1. amorphous HfO2 with a surface OH density of 6.7 nm⁻², intact adsorbed Ru(EtCp)2, surface coverage 0.84 nm⁻²: r2SCAN on r2SCAN+rVV10 geometries (remark: one small patch, and a learned potential made the glass) shift of the vacuum level by the adsorbate (relative to the adsorbate-free surface) -0.07 eV
2. fluorinated rutile TiO2(110) with terminal and bridging F coverages of 5.2 and 5.2 nm⁻², intact adsorbed MeOH, surface coverage 0.87 nm⁻²: r2SCAN on r2SCAN+rVV10 geometries (remark: one of several forms of this termination; the surface is metastable, as it has a lower form) shift of the vacuum level by the adsorbate (relative to the adsorbate-free surface) -0.86 eV
3. α-cristobalite SiO2(101) with 4.9 Q³ silanols/nm², adsorbed product of the step O-Zr(C5H5)(NMe2)2* + O3 → O-Zr(NMe2)2(C5H5O3)* (earlier: ZrCp(NMe2)3 binds at O-H and loses NMe2 as HNMe2), surface coverage 0.61 nm⁻²: r2SCAN on r2SCAN+rVV10 geometries (remark: the product may have lower forms) shift of the vacuum level by the adsorbate (relative to the adsorbate-free surface) -0.69 eV